Formula, System, Theory, Remark, Result
monoclinic hafnia, "Cu(i)-In(Hf) pair, energetically preferred configuration in each charge state", HSE06, the supercell may bias an open shell's anisotropy; not checked against measurements, "lowest principal elastic dipole moment at charge +1 and EF = Ev (positive sign: defect expands the lattice) 5.7 eV; intermediate principal double-force moment of the defect (elastic dipole, positive = expansive), charge +1, Fermi level at the top of the valence band 11.4 eV; highest principal component of the elastic dipole tensor, P_max (charge state +1, Fermi level at the valence band maximum, positive for expansion of the host) 15.9 eV"
reconstructed amorphous SiO2 with free OH after addition of HCl at 2.8 per nm², "recoil ejection of H2O from the surface, H2O kicked as a whole along the outward surface normal, no covalent bonds to the surface, O 0.83 Å below the highest atom, 1.45 nm² cell, 0 K", r2SCAN molecular dynamics, "not checked against measurements; may be off, as the trajectory didn't conserve energy well; a learned potential made the glass; the threshold for a recoil of one of its atoms alone could be quite different", minimum recoil energy for ejection 1.00 eV; minimum recoil energy for ejection over the removal energy at frozen geometry 1.00